DFT results

At the LAK on r2SCAN geometries level, an O atom (bonded to 4 In; 3.80 Å from the defect) at interstitial H (charge -1; as H on metal; nearest metals In at 1.8 Å, In at 2.1 Å, In at 2.8 Å, In at 2.8 Å and In at 2.8 Å) in a-InGaZnO (In:Ga:Zn = 10:1:1) (remark: such values missed their lab check; a learned potential made the glass; usually not the lowest form at this charge) shows a NQCC C_Q for ¹⁷O of 2.58 MHz.
At the LAK on r2SCAN geometries level, an O atom (bonded to 4 In; 3.10 Å from the defect) at interstitial H (charge -1; as a hydroxyl; nearest metals In at 2.6 Å, In at 2.7 Å, In at 2.7 Å, In at 2.8 Å and In at 2.9 Å) in glassy In2O3 (remark: such values missed their lab check; a learned potential made the glass; it may ionize in a larger cell; metals trap two of the electrons, and in HSE06 such forms are almost never as stable as charge +1) shows a NQCC C_Q for ¹⁷O of 3.10 MHz.
According to LAK on r2SCAN geometries, an O atom (neighbours Ga at 1.87 Å (which has 4 O), In at 2.09 Å (5 O), In at 2.21 Å (5 O), In at 2.54 Å (4 O); 2.4 Å from the defect) at an O vacancy (charge 0; the missing O was bonded to 2 In and 1 Ga; nearest metals Ga at 1.9 Å, In at 1.9 Å, In at 2.4 Å, Zn at 3.3 Å and Zn at 3.4 Å) in low-density a-InGaZnO4 (ρ = 4.75 g/cm³) (remark: such values missed their lab check; a learned potential made the glass; the structure isn't a minimum in HSE06) has a NQCC C_Q for ¹⁷O of 3.37 MHz and an EFG asymmetry parameter η of 0.30.
At the LAK on r2SCAN geometries level, an O atom (bonded to 1 In and 2 Ga at 1.87 to 2.09 Å) in a-InGaZnO (In:Ga:Zn = 1:2:1) (quenched sample no. 3, free of defects) (remark: such values missed their lab check; a learned potential made the glass) shows a NQCC C_Q for ¹⁷O of 4.65 MHz.